{"formula": "TaNi3Zn2", "sg": "P4/mmm, no. 123", "xc": "r²SCAN", "cell volume per atom [Å³/atom]": 12}
{"formula": "HfNi5Si", "sg": "P4/mmm, no. 123", "xc": "r²SCAN", "product of resistivity and electron mean free path along the least favourable axis [×10⁻¹⁶ Ω m²]": 31.3}